Computed values

zinc-blende SiC, carbon self-interstitial, 3C polytype, charge +1, spin 1/2, about D2 symmetry, nucleus: Si with 4 C at 1.87 to 1.89 Å, 7.35 Å from the atom with the most spin, mean of 4 alike by PBEsol on HSE06 geometries (remark: the isotropic part lacks core polarization) → Fermi-contact hyperfine coupling a for silicon-29 -9.72 MHz, ²⁹Si anisotropic HFCC A_aniso (A∥ = A_iso + 2A_aniso) -0.22 MHz
diamond cubic Si, fluorine–vacancy defect pair (F_i–V_Si), charge -1, spin 1, about C3v symmetry, nucleus: Si with 4 Si at 2.35 to 2.36 Å, 3.89 Å from the atom with the most spin, mean of 3 alike by DD-PBE0 on HSE06 geometries (remark: the isotropic part lacks core polarization) → Fermi-contact hyperfine coupling a for silicon-29 -11.9 MHz, ²⁹Si anisotropic HFCC A_aniso (A∥ = A_iso + 2A_aniso) -1.55 MHz
sinoite (Si2N2O), vacancy–oxygen defect pair (V_Si–O_N), charge 0, spin 1/2, about C1 symmetry, nucleus: Si with 1 O at 1.62 Å and 3 N at 1.70 to 1.89 Å, 3.08 Å from the atom with the most spin by DD-PBE0 on HSE06 geometries (remark: the isotropic part lacks core polarization) → Fermi-contact hyperfine coupling a for silicon-29 -25.5 MHz, ²⁹Si anisotropic HFCC A_aniso (A∥ = A_iso + 2A_aniso) -3.39 MHz
InGaZnO4 in P2/m, no. 10, silicon–nitrogen defect pair (Si_Ga–N_O), Ga and Zn ordered in rows, charge +1, spin 1/2, on the O site with 2 Ga and 2 Zn at a mean 2.03 Å, about C1 symmetry, nucleus: Si with 3 O at 1.64 to 1.69 Å and 1 N at 1.76 Å, part of the defect, 1.76 Å from the atom with the most spin by PBEsol on HSE06 geometries (remark: the isotropic part lacks core polarization) → Fermi-contact hyperfine coupling a for silicon-29 29.4 MHz, ²⁹Si anisotropic HFCC A_aniso (A∥ = A_iso + 2A_aniso) -0.51 MHz
β-Si3N4, nitrogen vacancy, charge -2, spin 1/2, on the N site with 3 Si at a mean 1.74 Å, about Cs symmetry, nucleus: Si with 4 N at 1.71 to 1.75 Å, 5.19 Å from the atom with the most spin, mean of 2 alike by DD-PBE0 on HSE06 geometries (remark: the isotropic part lacks core polarization) → Fermi-contact hyperfine coupling a for silicon-29 -55.6 MHz, ²⁹Si anisotropic HFCC A_aniso (A∥ = A_iso + 2A_aniso) -2.60 MHz
zinc-blende SiGe in F-43m, vacancy of Si next to interstitial H, an ordered alloy, charge -1, spin 1, about C3v symmetry, nucleus: Si with 4 Ge at 2.40 Å, 2.4 Å from the atom with the most spin, mean of 3 alike by PBEsol on HSE06 geometries (remark: the isotropic part lacks core polarization) → Fermi-contact hyperfine coupling a for silicon-29 -2.65 MHz, ²⁹Si anisotropic HFCC A_aniso (A∥ = A_iso + 2A_aniso) -0.91 MHz
alpha-quartz SiO2 in P3221, vacancy of Si next to interstitial Li, charge -2, spin 1/2, about C1 symmetry, nucleus: Si with 4 O at 1.60 to 1.64 Å, 1.6 Å from the atom with the most spin by r2SCAN on HSE06 geometries (remark: HSE06, which gave the structure, may spread the hole too far; the isotropic part lacks core polarization) → Fermi-contact hyperfine coupling a for silicon-29 30.4 MHz, ²⁹Si anisotropic HFCC A_aniso (A∥ = A_iso + 2A_aniso) 1.26 MHz
ZrSiO4 in I41/amd, no. 141, zirconium vacancy, charge -3, spin 1/2, about Cs symmetry, nucleus: Si with 4 O at 1.58 to 1.66 Å, 3.24 Å from the atom with the most spin by DD-PBE0 on HSE06 geometries (remark: this charge is never the stable one; the state is in doubt; the isotropic part lacks core polarization) → Fermi-contact hyperfine coupling a for silicon-29 0.58 MHz, ²⁹Si anisotropic HFCC A_aniso (A∥ = A_iso + 2A_aniso) -0.36 MHz
zircon-type HfSiO4, oxygen-site fluorine, charge 0, spin 1/2, about Cs symmetry, nucleus: Si with 4 O at 1.64 to 1.66 Å and 1 Si at 2.66 Å, 2.66 Å from the atom with the most spin by PBEsol on HSE06 geometries (remark: this charge is never the stable one; the isotropic part lacks core polarization) → Fermi-contact hyperfine coupling a for silicon-29 -13.5 MHz, ²⁹Si anisotropic HFCC A_aniso (A∥ = A_iso + 2A_aniso) -7.16 MHz
wurtzite GaN in P63mc, no. 186, vacancy–silicon defect pair (V_Ga–Si_Ga), charge +1, spin 3/2, about C1 symmetry, nucleus: Si with 4 N at 1.71 to 1.81 Å, part of the defect, 5.15 Å from the atom with the most spin by PBEsol on HSE06 geometries (remark: a state with opposed spins is lower; the ground state is unsure; the isotropic part lacks core polarization) → Fermi-contact hyperfine coupling a for silicon-29 2.37 MHz, ²⁹Si anisotropic HFCC A_aniso (A∥ = A_iso + 2A_aniso) -0.11 MHz